At the HSE06 level, Cd2Sn4Se5Te (P3m1) (on the lattice of Pb2Sn4Se5Te) shows a computed smallest direct gap of 0.812 eV. At the B3LYP+SOC level, ordered Ge0.625Si0.375 (Cm) (+2% biaxial strain in the (010) plane, other dimensions held) shows a computed smallest direct gap of 1.123 eV, an energy relative to the unstrained cell of 9.976 meV/atom and a mean in-plane stress, positive in tension of 3.376 GPa. At the GW (G0W0 from PBE) level, CdPb4Te5 (R-3m) shows a computed smallest direct gap of 0.977 eV. At the evGW0@r2SCAN level, H2InCl5 (P1) shows a computed smallest direct gap of 6.937 eV. According to AM05, Mg3CdO4 (Cmmm) has a computed smallest direct gap of 2.441 eV. According to r2SCAN, InNaK2I4 (P2/m) has a computed smallest direct gap of 3.246 eV. According to HSE06, MgO (magnesium monoxide) (+2.25% uniaxial strain along [111]) has a computed smallest direct gap of 6.375 eV. In the lab, unstrained MgO (Fm-3m) shows a band gap of 7.8 eV (direct). At the mBJ level, BaTa2O6 (barium metatantalate) (P-31m) (-1.5% biaxial strain in the (11-20) plane) shows a computed smallest direct gap of 5.904 eV. In experiments on unstrained BaTa2O6 (tetragonal, P4/mbm), the band gap is 3.8 eV. At the PBEsol level, AcK2SbS4 (P2/m) shows a computed smallest direct gap of 1.692 eV. At the r2SCAN level, Be2C3 (Pnnm) shows a computed smallest direct gap of 2.500 eV. At the PBEsol+D3(BJ) level, Te2Se (R3m) (-1.2% biaxial strain in the (0001) plane) shows a computed smallest direct gap of 0.673 eV. At the CAM-B3LYP level, GeTiO4 (Cmmm) (on the lattice of GeSiO4) shows a computed smallest direct gap of 6.475 eV. At the HISS+SOC level, PbSnTeSe (P21/m) (+3.6% shear strain between [100] and [010]) shows a computed smallest direct gap of 0.611 eV, an energy relative to the unstrained cell of 3.040 meV/atom and a shear stress of 0.869 GPa. At the HISS level, K6Au2IBr3 (C2) shows a computed smallest direct gap of 3.933 eV. According to PBEsol, TiHgCu2Se4 (I-42m) has a computed smallest direct gap of 0.244 eV. According to PBEsol, GaNbO4 (gallium orthoniobate) (Pnc2) has a computed smallest direct gap of 3.228 eV. At the HSEsol level, γ-InSe (R3m) (-3% biaxial strain in the (0001) plane, other dimensions held) shows a computed smallest direct gap of 1.515 eV. When unstrained InSe (rhombohedral, R3m) is measured, the smallest direct gap is 1.35 eV. According to HSE06, HfTiSe4 (C2/m) (on the lattice of HfSnSe4) has a computed smallest direct gap of 0.797 eV. At the evGW@r2SCAN level, SnZnCu2S3Se (P1) shows a computed smallest direct gap of 0.613 eV. According to PBE0, LiHSe (lithium hydroselenide) (Amm2) has a computed smallest direct gap of 3.989 eV. According to HLE16, BiCsS2 (R3m) has a computed smallest direct gap of 2.354 eV. Measurements on BiCsS2 (β, CsSbS2 type, P21/c) find a band gap of 1.43 eV. According to HSE06+D3, Sc2H2IBr3 (P3m1) has a computed smallest direct gap of 3.185 eV. According to HISS, kesterite-type copper zinc tin selenide has a computed smallest direct gap of 1.419 eV. When it is measured, the band gap is 1.05 eV (kesterite, direct, at zone centre, diffuse reflectance and transmission). At the PBEsol level, AgC2N3 (silver(I) dicyanamide) (Pnma) (-1% biaxial strain in the (001) plane) shows a computed smallest direct gap of 3.487 eV.